Computed values

* titanium monosilicide [Pnma], unsupported Ø 1.02 nm nanowire with [010] axial orientation, made, 20 atoms per repeat, as Ti10Si10, 300 K, current along the wire: PBEsol on rescaled r2SCAN geometries (remark: not checked against measurements) ballistic conductance 3.85 G₀, ballistic conductance per cross-sectional area 0.371 ×10¹⁵ S/m², ratio to the bulk's ballistic conductance per area 1.41, ratio to the bulk's conductivity (at the same constant relaxation time) 0.799, share of the ballistic conductance in the majority spin channel 38 %
* non-crystalline In-Ga oxide of metal composition In:Ga = 3:1, Ga atom (bonded to 4 O; 2.79 Å from the defect) at interstitial H (charge -1; as H on metal; nearest metals In at 1.8 Å, In at 1.9 Å, Ga at 2.8 Å, In at 3.1 Å and In at 3.4 Å): HSE06 on r2SCAN geometries (remark: such values missed their lab check; a learned potential made the glass; usually not the lowest form at this charge) quadrupole coupling C_Q of ⁷¹Ga 19.6 MHz
* clean TiN(100) surface, surface N atom (bonded to 5 Ti, and to Si of the adsorbate; 0.3 Å above the adsorbate-free surface's top heavy atom) beside intact adsorbed SiMe2Cl2, coverage 0.86 per nm²: r2SCAN on r2SCAN+rVV10 geometries (remark: partly dissociated, with a bond stretched by over 18%; at best metastable, as a reacted form is lower) Bader charge of N (ground state) -2.08 e, Bader charge of N (with the core hole, counting its charge) -1.65 e
* homogeneous gas reaction in which Al(CH3)2Cl and SiF4 swap ligands to yield Al(CH3)ClF and SiF3CH3: ωB97M-V//ωB97X-D3(BJ) (remark: not checked against measurements) reaction enthalpy at 298 K -57.3 kJ/mol, Gibbs energy of reaction at 100 °C and 1 bar -61.7 kJ/mol, Gibbs energy of reaction at 200 °C and 1 bar -63.3 kJ/mol, Gibbs energy of reaction at 300 °C and 1 bar -64.8 kJ/mol, Gibbs energy of reaction at 400 °C and 1 bar -66.4 kJ/mol